Computed values

Calculations on the reaction Cu(P(CH3)3)(Cp)* + H* → Cu(P(CH3)3)* + CpH* on Al-terminated θ-CuAl2(001) with optB88-vdW//rev-vdW-DF2 (remark: this method puts whole depositions too far uphill) yield a ΔE_rxn (species adsorbed separately) of -1.19 eV.
With ωB97M-V//ωB97X-D3(BJ), we obtain for the gas-phase ion-pair formation e⁻ + SnHI3 → SnHI2⁺ + I⁻ + e⁻ (remark: not checked against measurements) a thermochemical threshold at 0 K of 7.10 eV.
With PBE0-D3(BJ)/SMD//B3LYP-D4, we obtain for the Si–O bond-breaking reaction of Si(OH)3-OZr(OH)3 (a molecular model of zirconium silicate) with HF and H3O⁺ acting together in water (3 further explicit waters, etchant at 1 mol/L, its parts already together, associative path) (remark: this method missed its lab check; includes the metal's uptake of water; the metal may hold too few waters; forms with a further bridge, which can be much lower, were left out) a G(reactant complex) − G(separated reactants) at 25 °C of -67.6 kJ mol⁻¹, a Gibbs free energy of the first transition state (Si-F bond formation) relative to the separated reactants at 25 °C of -23.0 kJ mol⁻¹, a ΔG(INT1, adduct) at 25 °C relative to separated reactants of -33.8 kJ mol⁻¹, a Gibbs energy ΔG at 25 °C of transition state 2 (3 hydrogen transfers) referenced to infinitely separated reactants of -18.2 kJ mol⁻¹, a ΔG(separated reactants → adduct Int2) at 25 °C of -43.8 kJ mol⁻¹ and a Gibbs free energy of TS3 (Si-O bond cleavage) relative to the separated reactants at 25 °C of -19.6 kJ mol⁻¹.
With DD-r2SCAN, we obtain for W on Si's site in 3C-SiC (F-43m) (in its lowest form at each charge) (remark: not checked against measurements) a charge-state transition level (+1/0) referenced to the VBM of 1.83 eV, a pressure coefficient of the (+1/0) transition level relative to the valence band maximum of 10 meV/GPa and a ∂(E_CBM − ε(+1/0))/∂P of -11 meV/GPa. In the lab, SiC (4H, P63mc) shows a defect level below the conduction band of 1.45 eV (for W, deep donor (+/0), approximate optical photoionization threshold, photo-induced absorption threshold).
With DD-PBE0 on r2SCAN geometries, we obtain for an isolated Mg atom dissolved in compacted a-SiO2 (mean over cells' lowest sites) (remark: not checked against measurements; the glass is a bond-switching model) a charge-state transition level (+2/0) referenced to the VBM of 6.15 eV.
With RPBE, we obtain for Pt on Co's site next to a vacancy of Co in fluorite-type CoSi2 (Fm-3m) (in the lowest form on its migration path) (remark: a rival form or path lies close; not checked against measurements) a trace of the relaxation volume tensor of 3.9 Å3.
With r2SCAN, we obtain for orthorhombic Ga (No. 63) (r2SCAN structure, axes a < c < b) (remark: the lattice has imaginary phonons at 295 K in one or more functionals) a specific Sharvin conductance, (001) plane of 1.22 ×10¹⁵ S/m², a specific Sharvin conductance, (100) plane of 0.899 ×10¹⁵ S/m², a specific Sharvin conductance, (010) plane of 0.974 ×10¹⁵ S/m², a specific Sharvin conductance, (110) plane of 0.916 ×10¹⁵ S/m², a specific Sharvin conductance, (101) plane of 1.09 ×10¹⁵ S/m² and a specific Sharvin conductance, (011) plane of 1.16 ×10¹⁵ S/m².
Calculations on the H-transfer step from adsorbed Mo(OH) to the Mo(111) surface, Mo(OH)* → MoO* + H* with rev-vdW-DF2 yield an O-H bond length in the transition state (breaking bond) of 1.37 Å, an absolute value of the transition-state imaginary frequency, frozen slab of 1443 cm⁻¹, a Q_ads^TS (Bader, net) of -0.59 e and a ZPE difference between transition state and initial state of -0.20 eV.